Simulation summary

Within rVV10, the (100) surface plane of tetragonal SrIr<sub>2</sub>Ge<sub>2</sub> in No. 139 (6.3 Å thick film) (remark: doubtful) is found to have a density of states within about 0.2 eV of the Fermi level of 0.510 states/eV per atom. A (110)-oriented slab of Zr<sub>3</sub>Fe<sub>2</sub>Cu (≈9 Å thick, Cu → Zn substitution at the outermost Cu sites) was studied in DFT (r2SCAN), where its density of states within about 0.2 eV of the Fermi level equals 0.740 states/eV per atom.